| Crystal | Symmetry | Functional | Result |
|---|---|---|---|
| Mg5GaAl2 | Cmcm | r2SCAN | 4s-projected electron count per Ga site in the occupied bands 1.4; occupied Ga 4s band centre relative to EF -5.93 eV; 4p-projected electron count per Ga site in the occupied bands 2.7; occupied Ga 4p band centre relative to EF -3.57 eV; 3p-projected electron count per Al site in the occupied bands 2.8; occupied Al 3p band centre relative to EF -3.21 eV |
| Rb3U2PuS6 | C2/m | r²SCAN+rVV10 | 4p-projected electron count per Rb site in the occupied bands 6.0; occupied Rb 4p band centre relative to EF -12.46 eV; 6d-projected electron count per U site in the occupied bands 2.0; 5f-projected electron count per U site in the occupied bands 3.1; occupied U 5f band centre relative to EF -0.66 eV; 6d-projected electron count per Pu site in the occupied bands 2.0 |